Computed values

When Ru interstitial in a-Y₂O₃ (charge state +2, averaged over cells) is calculated with r²SCAN (remark: a learned potential made the glass), the Bader charge of Ru at the start of migration is 0.95 e, the total magnetisation at the starting point of the migration path is 2 μ_B, the distance between Ru and the closest neighboring atom in the initial configuration for migration is 1.92 Å and the initial-state strain energy of the glass matrix for migration is 1.63 eV.